Task: estimate the DFT (r2SCAN) result for Sc3Ag4Ga2 (space group C2/m, #12).
Answer: width of the photon-energy range with hyperbolic dispersion 0.00 eV and average interband contribution to Im(ε) in the 800–2500 nm range 34

Task: estimate the r2SCAN+rVV10 result for Cs4CaBr6 (space group R-3c, #167).
Answer: energy above the ground-state hull 2 meV/atom, cohesive energy of the solid 3.44 eV/atom and density ρ 3.86 g/cm3